Simulation summary

Crystal	Symmetry	Case	Functional	Work function φ [eV]
Sr₂Ca	I4/mmm	(110) surface, t_film = 8.7 Å	PBEsol	2.56